First-principles data

β-Sn<sub>3</sub>N<sub>4</sub>(0001) surface in P6<sub>3</sub>/m, No. 176, 6.9 Å film / r2SCAN meta-GGA / mean NN distance: 1.996 Å / distance between the top and bottom atomic planes of the slab: 5.904 Å / shortest interatomic distance d<sub>min</sub>: 1.960 Å